Calculated properties

tetragonal BaIn4Si3 (P4/mmm), point defect Ge_Si (8-fold site), 8.33% Ge substitution by revPBE => average DOS within approximately ±0.4 eV of the Fermi level 0.484 states/eV per atom
trigonal InGaAl2N4(11-20) (P3m1), slab thickness = 8.1 Å by PBE => valence band maximum below the vacuum level 5.4 eV
monoclinic YNbO4 (P21), neutral point defect V_O (site 1 of 4), 24-atom supercell, referenced to the pure elements by SevenNet-0 (machine-learned potential) => E_form 4.9 eV
monoclinic FePd2Ni4(100) (C2/m), slab thickness = 4.2 Å by r²SCAN (remark: doubtful: it includes the strain energy of another functional's geometry) => E_surf 1.9 J/m2
rhombohedral GeSb2Te4 (R3m), 2D sheet, N = 2 layers by r²SCAN (remark: doubtful: the gap is so narrow that the bands may be crossed or inverted) => calculated minimum direct energy gap 0.057 eV
trigonal Si3C (P3m1), neutral point defect V_Si (site 1 of 9), simulation box of 36 atoms by LDA => average DOS within approximately ±0.4 eV of the Fermi level 0.169 states/eV per atom
Ni2GeSi (P21) by PET-OMat-S (machine-learned potential) => lowest q = 0 optical phonon frequency ν_opt (minus sign if imaginary) 88.78 1/cm
Mo4S2SeTe5 (Pm), neutral Te vacancy (site 4 of 5), 24-atom cell, from the pure elements by r2SCAN+rVV10 (remark: doubtful: it includes the strain energy of another functional's geometry) => E_form 2.5 eV